Simulation summary

[SevenNet-0 (machine-learned potential)] Hf4MnGa [P4/mcc]: Hill-averaged shear modulus G_H = 24.04 GPa, VRH Young's modulus = 67.47 GPa, C11 = 140.0 GPa, C12 = 100.1 GPa, C13 = 100.0 GPa, C33 = 172.2 GPa